- clean (010)-oriented NiSi surface (Pnma convention, b shorter than a and c), surface Si atom (bonded to 4 Ni and Si, and to N of the adsorbate; 0.1 Å above the adsorbate-free surface's top heavy atom) beside intact adsorbed SiH(NMe2)3, coverage 0.89 per nm²: r2SCAN+rVV10 (remark: the thin slab distorts; the surface is metastable, as it has a lower form; at best metastable, as a reacted form is lower) shortest Si-Ni bond distance 2.28 angstrom, longest Si–Ni bond 2.43 angstrom, d(Si–Si) 2.50 angstrom, Si–N bond length to the adsorbate 1.92 angstrom